At the SevenNet-0 (machine-learned potential) level, Sn₂Ni₂PbO₇ (I4/mmm) (remark: not the ground state) shows a lowest optical phonon at the zone centre (negative if imaginary) of -69.90 cm⁻¹. At the DFT-LDA level, Pb₄Sn₅Si (R3m) shows a formation energy of 0.16 eV per atom. At the PET-OMat-S+D3(BJ) (machine-learned potential) level, SrMg5As4 (P-3m1) shows a lowest optical phonon at the zone centre (negative if imaginary) of 69.36 cm⁻¹, a mean lattice thermal conductivity at 300 K of 2.656 W/(m K), a lattice thermal conductivity across the c axis at 300 K of 2.626 W/(m K), a lattice thermal conductivity along the c axis at 300 K of 2.715 W/(m K) and a mean lattice thermal conductivity at 300 K with a single isotope of each element of 2.676 W/(m K). According to GGA-PBEsol, KGaPo2 (I4/mcm) has a lowest optical phonon at the zone centre (negative if imaginary) of 39.55 cm⁻¹.